compound, case, method, remark, "core-level Mg 2p3/2 binding energy (from the vacuum level of the adsorbate-free surface, calibrated to one measured line) [eV]"
bare MgO(100), "surface Mg atom (bonded to 5 O; 2.2 Å below the adsorbate-free surface's top heavy atom) beside the adsorbed product of the step SiMe3(NMe2) → SiMe3* + NMe2*, coverage 0.71 per nm²", PBEsol ΔSCF on r²SCAN+rVV10 geometries, "its lab check passed, but had no case like this; its calibration, in a metal, may not carry over; the product may have lower forms", 53.43
α-cristobalite SiO2(101) surface with 4.9 single silanol groups per nm², "Mg atom (in C6H18HfMgN3O; bonded to O and N, and to 2 O of the surface) of the adsorbed product of the step Mg-O-H* + Hf(NMe2)4 → Mg-O-Hf(NMe2)3* + HNMe2 (earlier: MgCp2 binds at O-H and loses Cp as CpH, then H2O replaces the grafted group's Cp with OH, releasing CpH), coverage 0.61 × 10¹⁴ cm⁻²", r²SCAN ΔSCF on r²SCAN+rVV10 geometries, "its lab check passed, but had no case like this; its calibration, in a metal, may not carry over; the product may have lower forms", 55.74